DFT results

We ran DFT (PBEsol) on CaRu2S4O2 (space group C2) and found that its average distance from O to its 2 nearest neighbors is 1.983 Å and its average distance from S to its 2 nearest neighbors is 2.322 Å.

We ran r2SCAN meta-GGA on monoclinic Ba2Ir2OS3 (space group Pm) and found that its average distance from O to its 2 nearest neighbors is 2.048 Å and its average distance from S to its 2 nearest neighbors is 2.336 Å.

We ran r2SCAN meta-GGA on monoclinic La4Mg4N4O3S (space group Cm) and found that its average distance from O to its 2 nearest neighbors is 2.035 Å and its average distance from S to its 2 nearest neighbors is 2.340 Å.